Simulation summary

PBEsol + Landauer transport run on P at a (20-21)[1-210] STGB in hcp Ru, occupying Ru lattice sites, 4.18 solutes per nm² (remark: the same calculation in r2SCAN missed its lab check on pure metals' clean boundaries; may not be converged) finished: ΔRA relative to the clean boundary = 0.226 fΩ m², AR = 0.698 fΩ m², ⟨R⟩, average electron reflection probability = 51.1 %, area-normalised Landauer conductance, G/A = 0.7311 ×10¹⁵ S/m²